First-principles data

r2SCAN on HSE06 geometries run on rutile TiO₂, osmium at the titanium position (Os_Ti), charge -1, spin 1/2, about C2h symmetry, nucleus: Ti with 6 O at 1.87 to 2.05 Å, 2.84 Å from the atom with the most spin, mean of 2 alike (remark: hardly checked against measurements for such a metal; in a test radical the isotropic part was over 25% off the all-electron value) finished: ⁴⁷Ti isotropic hyperfine coupling constant = -0.33 MHz, A_dip(⁴⁷Ti) (A∥ = A_iso + 2A_dip) = -0.29 MHz
r2SCAN on HSE06 geometries run on cubic GaP, titanium at the gallium position (Ti_Ga), charge 0, spin 1/2, about D2 symmetry, nucleus: Ti with 4 P at 2.42 to 2.43 Å, part of the defect and with the most spin (remark: transition-metal guests' couplings missed their lab check; much of the isotropic part may be the PAW potential's error; the orbital term is left out, and may be large; in a test radical the isotropic part was over 25% off the all-electron value) finished: ⁴⁷Ti isotropic hyperfine coupling constant = 0.95 MHz
PBEsol on HSE06 geometries run on HfSiO4 (I41/amd), Ti on Hf's site next to interstitial H, charge 0, spin 1/2, about C1 symmetry, nucleus: Ti with 8 O at 2.03 to 2.33 Å, part of the defect and with the most spin (remark: transition-metal guests' couplings missed their lab check; much of the isotropic part may be the PAW potential's error; the orbital term is left out, and may be large) finished: ⁴⁷Ti isotropic hyperfine coupling constant = 38.6 MHz
DD-PBE0 on HSE06 geometries run on 2H-AlN, defect pair of magnesium at the aluminum position and titanium at the aluminum position (Mg_Al–Ti_Al), charge -1, spin 1/2, about Cs symmetry, nucleus: Ti with 4 N at 1.90 to 2.09 Å, part of the defect and with the most spin (remark: transition-metal guests' couplings missed their lab check; much of the isotropic part may be the PAW potential's error; the orbital term is left out, and may be large) finished: ⁴⁷Ti isotropic hyperfine coupling constant = 37.7 MHz
PBEsol on HSE06 geometries run on zinc-blende GaAs (F4̄3m), titanium at the gallium position (Ti_Ga), charge 0, spin 1/2, about D2d symmetry, nucleus: Ti with 4 As at 2.51 to 2.52 Å, part of the defect and with the most spin (remark: transition-metal guests' couplings missed their lab check; a mean over unlike nuclei or directions; another electronic state than HSE06's; much of the isotropic part may be the PAW potential's error; the orbital term is left out, and may be large) finished: ⁴⁷Ti isotropic hyperfine coupling constant = 15.5 MHz
PBEsol on HSE06 geometries run on monoclinic ZrO2 (P21/c), Ti on Zr's site next to a vacancy of O, charge -1, spin 1/2, on the O site with 3 Zr at a mean 2.09 Å, about C1 symmetry, nucleus: Ti with 6 O at 2.04 to 2.40 Å, part of the defect and with the most spin (remark: transition-metal guests' couplings missed their lab check; much of the isotropic part may be the PAW potential's error; the orbital term is left out, and may be large) finished: ⁴⁷Ti isotropic hyperfine coupling constant = 17.5 MHz
HSE06 run on monoclinic HfO2 (P21/c), Sc on Hf's site next to Ti on Hf's site, charge 0, spin 1/2, about C1 symmetry, nucleus: Ti with 7 O at 1.82 to 2.36 Å, part of the defect, 4.23 Å from the atom with the most spin (remark: transition-metal guests' couplings missed their lab check; a lower, rearranged state exists) finished: ⁴⁷Ti isotropic hyperfine coupling constant = -0.02 MHz, A_dip(⁴⁷Ti) (A∥ = A_iso + 2A_dip) = -0.04 MHz
r2SCAN on HSE06 geometries run on tetragonal SrTiO3 (I4/mcm), Au on Ti's site, charge -2, spin 1/2, about C1 symmetry, nucleus: Ti with 6 O at 1.82 to 2.07 Å, 3.9 Å from the atom with the most spin (remark: hardly checked against measurements for such a metal; this charge is never the stable one; some of the distortion may be the host's own; in a test radical the isotropic part was over 25% off the all-electron value) finished: ⁴⁷Ti isotropic hyperfine coupling constant = -6.71 MHz, A_dip(⁴⁷Ti) (A∥ = A_iso + 2A_dip) = -1.34 MHz
r2SCAN on HSE06 geometries run on β-Ga₂O₃ (C2/m), defect pair of calcium at the gallium position and titanium at the gallium position (Ca_Ga–Ti_Ga), charge +1, spin 1/2, on the Ga site with 6 O at a mean 2.00 Å and the Ga site with 6 O at a mean 2.00 Å, about C1 symmetry, nucleus: Ti with 6 O at 1.81 to 2.11 Å, part of the defect, 5.12 Å from the atom with the most spin (remark: transition-metal guests' couplings missed their lab check; in a test radical the isotropic part was over 25% off the all-electron value) finished: ⁴⁷Ti isotropic hyperfine coupling constant = 0.04 MHz, A_dip(⁴⁷Ti) (A∥ = A_iso + 2A_dip) = -0.02 MHz